Simulation summary

Formula  Space group  Case  Functional  Result
MgCu2SiS2Te2  Fmm2  -  PBEsol+D3(BJ)  conduction-band effective mass 0.30 m0
Y$_{3}$GeTe$_{2}$  P$\bar{3}$m1  point defect Te$_{\mathrm{Ge}}$[0], 24-atom cell, from the pure elements  PBEsol  ΔE$_{f}$ -0.79 eV